Computed values

Calculations on trigonal C1 Ga1 N1 Sc3 (space group P-3m1) with DFT (r2SCAN) yield a nitrogen electric field gradient (V_zz) of 0.10 ×10²¹ V/m², an asymmetry parameter of the electric field gradient at N of 0.00, a N quadrupolar coupling magnitude of 0.052 MHz and a highest ν_NQR(N) of 0.039 MHz.
Calculations on LiPd7 (space group Fm-3m) with DFT (r2SCAN) yield a lightness in the CIE L*a*b* color space of 86, a color coordinate a* of 4, a CIE b* of 2 and a CIELAB chroma of 5.
Calculations on Sc6AuZn5 (space group Cmmm) with DFT (r2SCAN) yield a calculated bandgap energy of 0.00 eV.
Calculations on CaHg2CdF8 (space group I-4m2) with DFT (r2SCAN) yield a calculated minimum direct band gap of 2.69 eV and a calculated band gap including spin-orbit coupling of 2.53 eV.
With DFT (r2SCAN), we obtain for orthorhombic Au1 Sn1 (space group Fddd) an electron occupation of the 5d subshell per gold atom of 9.6, a band center ε_5d − E_F of occupied Au states of -4.98 eV, an electron occupation of the 5s subshell per tin atom of 1.7, a band center ε_5s − E_F of occupied Sn states of -7.00 eV, an electron occupation of the 5p subshell per tin atom of 2.5 and a band center ε_5p − E_F of occupied Sn states of -3.58 eV.
Calculations on tetragonal Cd2 P4 Si1 Sn1 (space group I-4) with DFT (r2SCAN) yield a density of states effective mass for electrons of 0.16 m₀, a N_C (300 K) of 1.6e+18 cm^-3, an energy offset of the second conduction band from the first of 0.24 eV, an effective mass of holes of 0.58 m₀, a valence-band density-of-states effective mass of 1.1 m₀ and a N_v at 300 K of 2.8e+19 cm^-3.
With DFT (r2SCAN), we obtain for tetragonal Fe2 Ru1 Ta1 (space group P4mm) a mean Bader basin volume V_Bader of Ta of 13.3 Å^3, a mean Bader basin volume V_Bader of Fe of 12.3 Å^3 and a mean Bader basin volume V_Bader of Ru of 17.3 Å^3.
Calculations on orthorhombic B2 La1 Os1 Rh1 (space group F222) with DFT (r2SCAN) yield an electron occupation of the 5d subshell per lanthanum atom of 1.9, a band center ε_5d − E_F of occupied La states of -3.17 eV, an electron occupation of the 4f subshell per lanthanum atom of 0.2, a band center ε_4f − E_F of occupied La states of -2.20 eV, an electron occupation of the 5d subshell per osmium atom of 6.9 and a band center ε_5d − E_F of occupied Os states of -3.29 eV.
With DFT (r2SCAN), we obtain for La3PtCu (space group C2/m) an unscreened plasma frequency of 2.54 eV, a Fermi-surface rms average of v_F of 2.83 ×10⁵ m/s, a ρ_0 × λ of 23.5 ×10⁻¹⁶ Ω m², a lowest plasma frequency ω_p of 2.02 eV, a max. plasma freq. of 3.15 eV and a ρλ product along the best axis of 16.4 ×10⁻¹⁶ Ω m².
With r2SCAN+rVV10 shifted to the HSE06 gap, we obtain for orthorhombic Ba1 H1 P1 Sr1 (space group Amm2) a static index of refraction (electronic only) of 2.54, an optical permittivity ε_opt of 6.46, an optical constant n at 589 nm of 3.01, a Δn(λ → ∞) of 0.072, a birefringence at a wavelength of 589 nm of 0.116 and an energy at which direct absorption first reaches 1 per micrometre of 1.92 eV.
With DFT (r2SCAN), we obtain for monoclinic Ge1 Os1 Si1 Y1 (space group P21/m) an unscreened plasma frequency of 3.62 eV, a Fermi-surface rms average of v_F of 5.43 ×10⁵ m/s, a ρ_0 × λ of 23.0 ×10⁻¹⁶ Ω m², a lowest plasma frequency ω_p of 2.51 eV, a max. plasma freq. of 4.17 eV and a ρλ product along the best axis of 18.4 ×10⁻¹⁶ Ω m².
Calculations on tetragonal Ag6 Ga1 Sb1 (space group P4/mmm) with DFT (r2SCAN) yield a lightness in the CIE L*a*b* color space of 82, a color coordinate a* of 6, a CIE b* of -1 and a CIELAB chroma of 6.